Simulation summary

With one-shot HSE06 on r2SCAN+rVV10 orbitals and geometries, we obtain for a free-standing (111) slab of polar orthorhombic (Pca21) ZrO2 with 6 cation layers (polar axis c, 1×2 cell, with 2 × (OH⁻ added on the positive face and H⁺ added on the negative face), doped with 2 Y for Zr and 1 O vacancy per 92 Å² cell, dopants in the outermost cation layer at the polarization's negative face) (remark: the same calculation in r2SCAN+rVV10 missed its lab check; includes a lasting rearrangement of the host) a segregation energy from the film's middle (negative if favorable) of -1.108 eV per Y. With r2SCAN+rVV10, we obtain for a slab model of the monoclinic HfO2 (-111) surface (P21/c, free-standing, 6 cation layers) (bare, doped with 2 Y for Hf and 1 O vacancy per 44 Å² cell, dopants in the outermost cation layer) (remark: this method missed its lab check) a segregation energy from the film's middle (negative if favorable) of -1.236 eV per Y.